Calculated properties

[optB88-vdW//rev-vdW-DF2] splitting of surface-bound HI into hydrogen and iodine adatoms on the (110) face of molybdenum precovered with 10.7 oxygen atoms per square nanometer, 1.12 nm² cell (remark: the same calculation in rev-vdW-DF2 missed its lab check on clean surfaces' barriers; the layer has a lower arrangement that the search missed; the saddle is mainly another motion than the bond's breaking): ETS − EIS, with the adsorbed reactant as initial state = 0.31 eV
[rev-vdW-DF2] splitting of Ru(PF₂)(PF₃)* into co-products Ru(PF₂)* and PF₃* on the (0001) face of ruthenium (remark: this method missed its lab check): ETS − EIS, with the adsorbed reactant as initial state = 0.28 eV